Compound & Space group & Case & Theory & Result \\
\hline
Sc$_2$Ba$_2$Sb$_2$P & I4/mmm, no. 139 & neutral P-on-Sb antisite defect, 35-atom supercell, referenced to the pure elements & r2SCAN+SOC & ΔE$_f$ 0.35 eV \\
(101)-oriented L10 PtV surface & - & film thickness 19.8 Å & MEAM (force field) & γ$_{surf}$ 2.34 J/m^2 \\
PbCdRb$_2$ & Cmcm, no. 63 & Pb-site In, sublattice concentration 1/8 & r2SCAN+rVV10 & M$_{tot}$ per cell 1 μ_B \\
CrCs$_2$F$_6$ & - & (110)-oriented film, ~13 Å thick, outermost F replaced by H & PBEsol & maximum local spin moment 1.875 μ_B \\